## Ba2CdTe3 in Pnma
G0W0 with the Wannier-Mott model (from r²SCAN) results
remark: with the binding by the Wannier-Mott model
theoretical G0W0+BSE optical gap: 2.61 eV
lowest G₀W₀-BSE excitation energy at Q = 0: 2.61 eV